At the ωB97M-V//r2SCAN+rVV10 level, the reaction [C2H3O2]* + Ru(EtCp)(NC4H4) → EtCp* + [C2H3O2]Ru(NC4H4) (Ru(EtCp)(NC4H4) = (ethylcyclopentadienyl)(pyrrolyl)ruthenium) at a full inhibitor layer of acetic acid (bound by AcOH + OH* → C2H3O2* + H2O; 3.4 per nm²) on amorphous SiO2 with 4.1 OH per nm² (1.45 nm² cell) (remark: not checked against measurements; one patch of a glass that a learned potential made; the slab has a lower form) shows a reaction energy from the separated reactants to the separated products of 2.78 eV.

According to r2SCAN+rVV10, the reaction Ru(EtCp)2 → C14H17Ru* + H* (by C-H scission; Ru(EtCp)2 = bis(ethylcyclopentadienyl)ruthenium) at a full inhibitor layer of acetylacetone (enol) (bound by Hacac → C5H7O2* + ½ H2; 3.3 per nm²), less one molecule per cell, on pristine Mo(110) (1.54 nm² periodic slab model) (remark: not checked against measurements) has a reaction energy before product desorption, relative to the separated reactants of -0.54 eV.

According to r2SCAN+rVV10//rev-vdW-DF2, CH2CHCHCH* dissociation to CH2CHCCH* + H* at the (10-15) surface of ruthenium (remark: not checked against measurements) has a reaction energy relative to isolated adsorbed species, without coadsorbate interactions of -0.45 eV.

At the optB88-vdW//r2SCAN+rVV10 level, the reaction O-H* + HfCl4 → O-HfCl3* + HCl at a full inhibitor layer of butylphosphonic acid (bound by BuPO3H2 + OH* → PC4H10O3* + H2O; 4.7 per nm²), less one molecule per cell, on non-crystalline Ta2O5 with 4.7 surface OH groups per square nanometer (1.27 nm² periodic slab model) (remark: not checked against measurements; one patch of a glass that a learned potential made; the reference layer relaxed to a lower form; the slab has a lower form) shows a reaction energy from the separated reactants to the separated products of 0.47 eV.

At the RPBE//rev-vdW-DF2 level, the SiHCH3* fragmentation step giving CH3* + SiH* on an Ni(111) slab (remark: not checked against measurements) shows a reaction energy relative to isolated adsorbed species, without coadsorbate interactions of 0.75 eV.

At the r2SCAN+rVV10//rev-vdW-DF2 level, W(C2H5)(ads) → W(ads) + C2H5(ads) on W(110) (remark: this method puts whole depositions too far uphill) shows a reaction energy relative to isolated adsorbed species, without coadsorbate interactions of -0.37 eV.

According to RPBE//r2SCAN+rVV10, the reaction Cl* + SiMe3* → SiMe3Cl (ligand's removal by a reducing agent's fragment; following SiMe3Cl → SiMe3* + Cl*; the grafted Si is bonded to one Ir of the surface) on pristine Ir(111) surface (1.02 nm² simulation cell) (remark: not checked against measurements) has a reaction energy ΔE_r to the isolated products of -0.41 eV, a pre-desorption reaction energy (to adsorbed products) of 0.07 eV and an E_des of the gaseous product of -0.48 eV.

At the r2SCAN+rVV10//rev-vdW-DF2 level, SiFI2* → SiFI* + I* on Ni/Si-terminated NiSi(111) (remark: not checked against measurements; the surface itself rearranges; an adsorbate has partly split) shows a reaction energy relative to isolated adsorbed species, without coadsorbate interactions of -0.98 eV.

At the rev-vdW-DF2 level, the reaction Al(acac)* → Al* + acac* on Al-terminated θ-CuAl2(001) precovered with 10.9 O per nm² (1.46 nm² cell, acac: acetylacetonate) (remark: this method puts whole depositions too far uphill; the surface itself rearranges; the layer rearranges into a lower form than its reference; the layer has a lower arrangement that the search missed; may include a further rebuilding of the surface) shows a reaction energy relative to isolated adsorbed species, without coadsorbate interactions of -0.39 eV.

At the optB88-vdW//rev-vdW-DF2 level, bond scission in CCHCHCCHC* to give CHCCHCHC* and a carbon adatom on Rh(111) with a pre-existing oxygen adlayer of 6.0 atoms per nm² (periodic surface cell of 1.01 square nanometres) (remark: not checked against measurements) shows a reaction energy relative to isolated adsorbed species, without coadsorbate interactions of 0.47 eV.